{"formula": "Sr5Ag2O8", "sg": "I4/mmm", "xc": "DFT-r2SCAN", "electronic permittivity": 4.54, "ionic permittivity": 8.97, "refractive index": 2.13, "birefringence": 0.317, "reflectance below the gap": 0.131, "electronic polarisability [Å³ per formula unit]": 29.0}
{"formula": "dibismuth trimolybdenum dodecaoxide", "sg": "C2/c", "xc": "DFT-HSE06", "electronic permittivity": 4.69, "refractive index": 2.17, "birefringence": 0.118, "reflectance below the gap": 0.136, "electronic polarisability [Å³ per formula unit]": 32.3}
{"formula": "Tb3CuSnS7", "sg": "P63", "xc": "DFT-HSE06", "electronic permittivity": 6.68, "refractive index": 2.58, "birefringence": 0.015, "reflectance below the gap": 0.195, "electronic polarisability [Å³ per formula unit]": 40.2}
{"formula": "zinc fluoroborate", "sg": "C2/c", "xc": "DFT-HSE06", "electronic permittivity": 1.87, "refractive index": 1.37, "birefringence": 0.040, "reflectance below the gap": 0.024, "electronic polarisability [Å³ per formula unit]": 6.72}
{"formula": "terbium calcium oxyborate", "sg": "Cm", "xc": "DFT-r2SCAN", "electronic permittivity": 3.03, "ionic permittivity": 7.21, "refractive index": 1.74, "birefringence": 0.036, "reflectance below the gap": 0.073, "electronic polarisability [Å³ per formula unit]": 21.5}
{"formula": "InSeF", "sg": "C2/m", "xc": "DFT-HSE06", "electronic permittivity": 4.81, "refractive index": 2.19, "birefringence": 0.356, "reflectance below the gap": 0.140, "electronic polarisability [Å³ per formula unit]": 8.45}
{"formula": "distorted trirutile CrTa2O6", "xc": "r2SCAN+U and HSE06", "electronic permittivity": 5.63, "ionic permittivity": 25.6, "refractive index": 2.37, "birefringence": 0.043, "reflectance below the gap": 0.166, "electronic polarisability [Å³ per formula unit]": 15.1}
{"formula": "strontium tellurate", "sg": "Pbcn", "xc": "DFT-HSE06", "electronic permittivity": 3.02, "refractive index": 1.74, "birefringence": 0.114, "reflectance below the gap": 0.073, "electronic polarisability [Å³ per formula unit]": 8.89}
{"formula": "CuZn3O(PO4)2", "sg": "C2/m", "xc": "r2SCAN and HSE06", "electronic permittivity": 3.15, "refractive index": 1.77, "birefringence": 0.042, "reflectance below the gap": 0.078, "electronic polarisability [Å³ per formula unit]": 16.5, "highest polar longitudinal frequency [cm-1]": 1211}
{"formula": "FeAs2O", "sg": "Pmc21", "xc": "r2SCAN+rVV10 and PBEsol+U", "electronic permittivity": 9.77, "ionic permittivity": 2.38, "refractive index": 3.12, "birefringence": 0.600, "reflectance below the gap": 0.265, "electronic polarisability [Å³ per formula unit]": 13.6}
{"formula": "avogadrite (potassium fluoroborate)", "xc": "DFT-r2SCAN", "electronic permittivity": 1.82, "ionic permittivity": 3.49, "refractive index": 1.35, "birefringence": 0.002, "reflectance below the gap": 0.022, "electronic polarisability [Å³ per formula unit]": 4.12, "experiment": "refractive index 1.3 (avogadrite, at 589 nm), size of the birefringence 0.001"}
{"formula": "La3Re2O9", "sg": "P-1", "xc": "DFT-r2SCAN", "electronic permittivity": 6.10, "ionic permittivity": 19.3, "refractive index": 2.47, "birefringence": 0.219, "reflectance below the gap": 0.180, "electronic polarisability [Å³ per formula unit]": 29.3}
{"formula": "CaMn(PO4)2", "sg": "P-3", "xc": "DFT-HSE06", "electronic permittivity": 3.78, "refractive index": 1.94, "birefringence": 0.040, "reflectance below the gap": 0.103, "electronic polarisability [Å³ per formula unit]": 15.4}
{"formula": "RbTiBr3", "sg": "P-1", "xc": "r2SCAN+U+rVV10 and HSE06", "electronic permittivity": 3.26, "ionic permittivity": 4.32, "refractive index": 1.81, "birefringence": 0.140, "reflectance below the gap": 0.082, "electronic polarisability [Å³ per formula unit]": 15.8}
{"formula": "BaGaAlO4", "sg": "C2", "xc": "DFT-HSE06", "electronic permittivity": 2.92, "refractive index": 1.71, "birefringence": 0.033, "reflectance below the gap": 0.068, "electronic polarisability [Å³ per formula unit]": 10.0}
{"formula": "CaSb2F12", "sg": "C2", "xc": "r2SCAN and r2SCAN+rVV10", "electronic permittivity": 2.08, "ionic permittivity": 2.40, "refractive index": 1.44, "birefringence": 0.004, "reflectance below the gap": 0.033, "electronic polarisability [Å³ per formula unit]": 13.3}
{"formula": "MgB2C2", "sg": "Cmce", "xc": "DFT-HSE06", "electronic permittivity": 7.88, "refractive index": 2.81, "birefringence": 0.680, "reflectance below the gap": 0.225, "electronic polarisability [Å³ per formula unit]": 7.90}
{"formula": "strontium gallium tantalate", "sg": "Fm-3m", "xc": "DFT-HSE06", "electronic permittivity": 3.97, "refractive index": 1.99, "birefringence": 0.000, "reflectance below the gap": 0.110, "electronic polarisability [Å³ per formula unit]": 14.6}
{"formula": "Bi2Si3O9", "sg": "P63/m", "xc": "DFT-HSE06", "electronic permittivity": 3.29, "refractive index": 1.81, "birefringence": 0.051, "reflectance below the gap": 0.083, "electronic polarisability [Å³ per formula unit]": 19.9}
{"formula": "Na2H4Te2O7", "sg": "P-1", "xc": "DFT-r2SCAN", "electronic permittivity": 2.95, "ionic permittivity": 7.03, "refractive index": 1.72, "birefringence": 0.291, "reflectance below the gap": 0.070, "electronic polarisability [Å³ per formula unit]": 18.3}
{"formula": "AgFeCr2O8", "sg": "P-3m1", "xc": "r2SCAN+U and HSE06", "remark": "has imaginary modes", "electronic permittivity": 4.53, "refractive index": 2.13, "birefringence": 0.246, "reflectance below the gap": 0.130, "electronic polarisability [Å³ per formula unit]": 21.2, "highest polar longitudinal frequency [cm-1]": 1039}
{"formula": "strontium cobalt vanadate", "sg": "I41cd", "xc": "r2SCAN+U and HSE06", "electronic permittivity": 4.19, "ionic permittivity": 8.53, "refractive index": 2.05, "birefringence": 0.013, "reflectance below the gap": 0.118, "electronic polarisability [Å³ per formula unit]": 19.5}
{"formula": "bikitaite (LiAlSi2O6·H2O)", "sg": "P1", "xc": "DFT-HSE06", "electronic permittivity": 2.26, "refractive index": 1.50, "birefringence": 0.016, "reflectance below the gap": 0.040, "electronic polarisability [Å³ per formula unit]": 10.4, "experiment": "LiAlSi2O6(H2O) (bikitaite, P21/m): refractive index 1.523 (at 589 nm, greatest principal value)"}
{"formula": "SnGe2O6", "sg": "C2/c", "xc": "DFT-HSE06", "electronic permittivity": 3.15, "refractive index": 1.77, "birefringence": 0.008, "reflectance below the gap": 0.078, "electronic polarisability [Å³ per formula unit]": 11.9}